Q: What does LAK give for AlB$_3$N$_2$As$_2$ [No. 160]?
A: The D(E) averaged from about 0.2 eV below to about 0.2 eV above E$_F$ is 0.018 states/eV per atom.

Q: What does DFT-PBE give for PtPdGeSi [P21/m] (+0.5% biaxial strain in the (001) plane)?
A: The D(E) averaged from about 0.2 eV below to about 0.2 eV above E$_F$ is 0.281 states/eV per atom, the E$_{strained}$ − E$_{unstrained}$ is 0.408 meV per atom and the mean in-plane stress (negative in compression) is 0.934 GPa.

Task: estimate the DFT (LDA) result for Cs [Im-3m] (-1.5% biaxial strain in the (111) plane).
Answer: D(E) averaged from about 0.2 eV below to about 0.2 eV above E$_F$ 1.270 states/eV per atom and average band velocity magnitude at E$_F$ 5.293 10⁵ m/s

Q: What does DFT-PBE give for HfTa$_2$C$_3$ [No. 139]?
A: The D(E) averaged from about 0.2 eV below to about 0.2 eV above E$_F$ is 0.292 states/eV per atom, the G$_H$ is 212.0 GPa, the Hill-averaged Young's modulus is 513.6 GPa, the c$_{11}$ is 557.8 GPa, the c$_{12}$ is 205.6 GPa and the c$_{13}$ is 120.9 GPa.

Task: estimate the DFT-PBEsol result for Cd2HfZrO6 [P4/mmm] (remark: doubtful).
Answer: D(E) averaged from about 0.2 eV below to about 0.2 eV above E$_F$ 0.089 states/eV per atom

Task: estimate the DFT-PBE result for Nb2Mo2CN3 [P2/m].
Answer: D(E) averaged from about 0.2 eV below to about 0.2 eV above E$_F$ 0.280 states/eV per atom

Q: What does DFT (r2SCAN) give for double perovskite Ba$_2$CaOsO$_6$?
A: The D(E) averaged from about 0.2 eV below to about 0.2 eV above E$_F$ is 0.434 states/eV per atom, the spin polarisation near the Fermi level is 100 % and the highest spin moment of any atom is 0.949 μB.

Q: What does DFT-PBE give for Ta$_2$W$_3$C$_2$N$_3$ [No. 156] ((0001) in-plane biaxial strain of +1%, no out-of-plane cell relaxation)?
A: The D(E) averaged from about 0.2 eV below to about 0.2 eV above E$_F$ is 0.172 states/eV per atom, the E$_{strained}$ − E$_{unstrained}$ is 5.627 meV per atom and the mean in-plane stress (negative in compression) is 8.347 GPa.

Task: estimate the revPBE result for Pt4GeSi3 [Pm].
Answer: D(E) averaged from about 0.2 eV below to about 0.2 eV above E$_F$ 0.250 states/eV per atom

Q: What does DFT-PBEsol give for FeCoPtNi [No. 47] (uniaxial strain ∥ [010]: +0.75%)?
A: The D(E) averaged from about 0.2 eV below to about 0.2 eV above E$_F$ is 0.730 states/eV per atom, the spin polarisation near the Fermi level is -42.20 %, the highest spin moment of any atom is 2.837 μB, the E$_{strained}$ − E$_{unstrained}$ is 0.329 meV per atom and the uniaxial stress σ (positive in tension) is 1.355 GPa.

Q: What does DFT (r2SCAN) give for ZrWHfC$_3$ [No. 156]?
A: The D(E) averaged from about 0.2 eV below to about 0.2 eV above E$_F$ is 0.227 states/eV per atom.

Task: estimate the DFT-PBE result for TaTi$_3$Si$_4$ [No. 47] (+1.5% equibiaxial strain in (001)).
Answer: D(E) averaged from about 0.2 eV below to about 0.2 eV above E$_F$ 0.615 states/eV per atom

Task: estimate the DFT-PBEsol result for TiVSi$_4$ [No. 38].
Answer: D(E) averaged from about 0.2 eV below to about 0.2 eV above E$_F$ 0.508 states/eV per atom

Q: What does optB88-vdW give for PbZrTe3 [R3m]?
A: The D(E) averaged from about 0.2 eV below to about 0.2 eV above E$_F$ is 0.300 states/eV per atom.

Q: What does DFT-PBEsol give for IrCoNi2Si4 [Pm] (+3% biaxial strain in the (001) plane)?
A: The D(E) averaged from about 0.2 eV below to about 0.2 eV above E$_F$ is 0.394 states/eV per atom, the E$_{strained}$ − E$_{unstrained}$ is 21.36 meV per atom and the mean in-plane stress (negative in compression) is 8.867 GPa.

Q: What does PW91 give for ZrGeH$_3$ [No. 63]?
A: The D(E) averaged from about 0.2 eV below to about 0.2 eV above E$_F$ is 0.147 states/eV per atom.

Task: estimate the DFT-PBE result for LuFeCrO$_4$ [No. 160].
Answer: D(E) averaged from about 0.2 eV below to about 0.2 eV above E$_F$ 0.595 states/eV per atom, spin polarisation near the Fermi level -54.74 % and highest spin moment of any atom 3.703 μB

Task: estimate the DFT (r2SCAN) result for CsTiOSe [Pmm2].
Answer: D(E) averaged from about 0.2 eV below to about 0.2 eV above E$_F$ 0.159 states/eV per atom, average band velocity magnitude at E$_F$ 1.583 10⁵ m/s, spin polarisation near the Fermi level 84.91 % and highest spin moment of any atom 0.837 μB

Task: estimate the DFT-PBE result for Rh$_2$NiCu$_2$Al$_5$ [No. 12] (uniaxial strain ∥ [010]: +1.6%).
Answer: D(E) averaged from about 0.2 eV below to about 0.2 eV above E$_F$ 0.315 states/eV per atom

Task: estimate the PBEsol+SOC result for LaPbGe [No. 187].
Answer: D(E) averaged from about 0.2 eV below to about 0.2 eV above E$_F$ 0.610 states/eV per atom and average band velocity magnitude at E$_F$ 5.028 10⁵ m/s

Task: estimate the AM05 result for B11 TiCu.
Answer: D(E) averaged from about 0.2 eV below to about 0.2 eV above E$_F$ 0.616 states/eV per atom and average band velocity magnitude at E$_F$ 3.639 10⁵ m/s

Task: estimate the DFT-PBE result for TaMoSSe3 [P3m1].
Answer: D(E) averaged from about 0.2 eV below to about 0.2 eV above E$_F$ 0.431 states/eV per atom

Task: estimate the DFT-PBE result for a freestanding sheet of VSSe (-0.5% in-plane biaxial strain).
Answer: D(E) averaged from about 0.2 eV below to about 0.2 eV above E$_F$ 0.595 states/eV per atom, spin polarisation near the Fermi level -7.27 %, highest spin moment of any atom 0.426 μB, E$_{strained}$ − E$_{unstrained}$ 0.487 meV per atom and mean in-plane 2D stress (positive = tensile) -0.434 N/m

Q: What does revPBE give for Sb$_3$InO$_4$Se$_2$ [No. 38] (at p = 8 GPa)?
A: The D(E) averaged from about 0.2 eV below to about 0.2 eV above E$_F$ is 0.070 states/eV per atom.